Simulation summary

| Compound | Symmetry | Method | Remark | Enthalpy of formation [eV atom⁻¹] |
|---|---|---|---|---|
| BaCaMo2O8 | I-4 | WC | - | -2.64 |
| NbNiSi | No. 189 | mBEEF | - | -0.62 |
| Ba4AsSe2F | No. 10 | LDA | doubtful: it includes the strain energy of another functional's geometry | -2.00 |
| Co2AgSn4 | R-3m | r²SCAN+rVV10 | - | 0.04 |
| Ti2AlC | R3m | r²SCAN+SOC | doubtful: it includes the strain energy of another functional's geometry | -0.80 |
| AgV2Ga4 | I4/mmm | PET-OMAD-S (machine-learned potential) | - | -0.08 |
| LaCuAl3 | No. 107 | r²SCAN+rVV10 | - | -0.51 |
| KAgAsCl6 | No. 5 | LDA | doubtful: it includes the strain energy of another functional's geometry | -0.98 |
| CsB2NbO6 | No. 166 | r²SCAN+D3(BJ)-ATM | - | -2.70 |
| CdPdAu6 | I4/mmm | BLYP | - | -0.12 |
| SiWO5 | Amm2 | r²SCAN+rVV10 | doubtful: it includes the strain energy of another functional's geometry | -2.24 |
| ScZrCo4 | F-43m | HSE06 | doubtful: it includes the strain energy of another functional's geometry | 0.23 |
| ordered Cd0.8Zn0.2S0.4Te0.6 | No. 160 | r²SCAN+rVV10 | - | -0.61 |
| PtCu | P4/nmm | PET-OMAD-S (machine-learned potential) | - | -0.09 |
| In2Al3As2Sb3 | R3m | HSE06 | - | -0.31 |
| CdHg2STe2 | C222 | SOGGA | - | -0.12 |
| ZrPtIn | No. 189 | SOGGA | - | -0.83 |
| V2WTa2 | R-3m | SevenNet-l3i5 (machine-learned potential) | - | -0.10 |
| Y4OS3 | No. 65 | MACE-MPA-0 (machine-learned potential) | - | -2.16 |
| ordered Mg2Sn0.25Ge0.75 | No. 221 | PET-OMAD-S (machine-learned potential) | - | -0.26 |
| TiCuAl | P63/mmc | PBEsol | - | -0.31 |
| La2NiSi | No. 160 | HSE06 | doubtful: it relaxed to a cell whose proportions differ from the given one's by over 8% | -0.60 |
| Hf2PdPt3Au2 | C222 | PET-OMAD-S (machine-learned potential) | - | -0.86 |
| Ga3AsSe3Te3 | No. 160 | BEEF-vdW | - | -0.22 |
| Y4Te3 | R-3m | LDA | - | -1.17 |
| GeCl3 | No. 148 | PET-OMAD-S+D3(BJ) (machine-learned potential) | - | -0.95 |
| CsK2Bi | No. 71 | LDA | - | -0.56 |
| Rh4GaAl3 | P4/mmm | AM05 | doubtful: it includes the strain energy of another functional's geometry | -1.00 |
| Rh2AgCu3 | P4/mmm | SOGGA11 | - | 0.12 |
| Ta8Co3Si | No. 89 | r²SCAN | - | -0.30 |
| Ga2TeSe2 | Cm | vdW-DF2 | - | -0.37 |
| Cr2TiNbHf2N6 | C2 | HSE06 | - | -1.30 |